DFT results

With r²SCAN+rVV10, we obtain for the reaction W-O + HF → W-F + H-O of one molecule with one W-O bond in amorphous WO3 (at one 1.69 Å bond picked as typical, with the attacked W bonded to 6 O, and the leaving O to 1 W) (remark: a learned potential made the glass; its cells are open ones, with large voids; the attacked bond doesn't fully break) a ZPE of the transition state minus that of the free gas and the empty glass of -0.02 eV and a ZPE-corrected minus uncorrected reaction energy (both measured from the free gas and the empty glass) of 0.11 eV.

With r²SCAN+rVV10 on r²SCAN geometries, we obtain for an extra Ni atom in amorphous AlN (mean over cells' lowest sites) (remark: not checked against measurements; a learned potential made the glass) a charge-state transition level (+2/+1) referenced to the VBM of 0.37 eV and a charge-state transition level (+1/0) referenced to the VBM of 1.13 eV.

Calculations on an O atom (in HO2; bonded to H and O, and to Zn of the surface; accepting an H bond from O, donating an H bond to O) of reacted H2O2 (split into HO2 (on Zn) and H (on O)) on hydroxylated wurtzite ZnO(0001) surface with 5.6 OH per nm² in bridge sites (coverage 0.92 per nm²) with r²SCAN ΔSCF on r²SCAN+rVV10 geometries (remark: the slab has an unscreened polarization field; the slab's own field lowers the top's lines by roughly 0.2 eV against the substrate's; other products may be lower) yield a binding energy E<sub>b</sub> of the oxygen 1s level with respect to the vacuum level of the surface without adsorbates (calibrated to one measured line) of 535.60 eV, an O 1s chemical shift referenced to the substrate's own O 1s line of 2.33 eV and an O 1s CLS in the initial-state approximation, relative to the substrate peak of 1.34 eV.

Calculations on SnO<sub>2</sub>(110) (rutile, initially clean) + 4.7 HBr(ads) per nm² (1.29 nm² cell) with RPBE//r²SCAN+rVV10 (remark: sensitive to the slab's thickness) yield a change in the vacuum level from the unmodified surface, with potentials aligned deep in the slab of -0.68 eV.

With r2SCAN meta-GGA, we obtain for an In vacancy near the interface of pseudomorphic In0.5Ga0.5As on InP(001) (8.1 Å into the In0.5Ga0.5As from interface 1, at a site bonded to 4 As) (remark: one site in one model; the defect moves or rebonds away from this site; not converged with the cell's size; the same calculation in HSE06 missed its lab check) an effective electron correlation energy, U_eff, of the defect in charge state +2 of -0.40 eV, an effective electron correlation energy, U_eff, of the defect in charge state +1 of 0.90 eV and an effective electron correlation energy, U_eff, of the defect in charge state 0 of -0.56 eV.

Calculations on perovskite-type SrZrO<sub>3</sub> in which hafnium replaces 6 of the zirconium atoms in 8 formula units (one quasi-random cell, stress-free, space group P21/m, pseudocubic axes a ≤ b ≤ c) with DFT (PBEsol) (remark: the same calculation in r2SCAN+rVV10 missed its lab check) yield a soft-mode wavenumber along a of 130 1/cm, a soft-mode frequency along the b axis of 134 1/cm, a wavenumber of the soft transverse optical phonon polarised along c of 134 1/cm, a soft-mode share of the a-axis lattice permittivity of 0.17, a soft-mode dielectric strength normalised to the sum over all polar phonons (E ∥ b) of 0.11 and a soft-mode fraction of the ionic dielectric constant along c of 0.11.

With r²SCAN+rVV10 on r²SCAN geometries, we obtain for an extra Mo atom in amorphous ZrO2 (charge +3, Fermi level at mid-gap, mean over cells' lowest sites) (remark: not checked against measurements; a learned potential made the glass) a formation energy in the Mo-rich limit (bulk Mo reference) of -0.54 eV and an E<sub>sol</sub> vs. isolated Mo atom of -6.53 eV.

Calculations on Br at the bcc Mo Σ5 (310)[001] symmetric tilt GB (one solute atom per 0.78 nm²) with r2SCAN meta-GGA (remark: only its sign was checked against measurements) yield a free-surface minus interface segregation energy per solute atom (Rice-Wang, negative = embrittling), with the most stable site on either fracture surface of -5.10 eV and a work of separation with solute minus that without, per area (solute at the most stable site of either fracture surface) of -1.04 J m⁻².